Simulation summary

[rev-vdW-DF2] N2H4 adsorbed on Mo(110) precovered with 1.7 C6H6 per nm², 1.75 nm² cell (remark: this method missed its lab check on clean surfaces; the clean surface's cell may differ in width): change in adsorption energy relative to the clean surface (positive = weaker binding) = 0.35 eV
[optB88-vdW//rev-vdW-DF2] CH₃OH on CH₂CHCHCH₂/Ru(0001) at a precoverage of 2.0 CH₂CHCHCH₂/nm², 1.02 nm² surface supercell (remark: the same calculation in rev-vdW-DF2 missed its lab check on clean surfaces; it binds differently on the clean surface): change in adsorption energy relative to the clean surface (positive = weaker binding) = 0.16 eV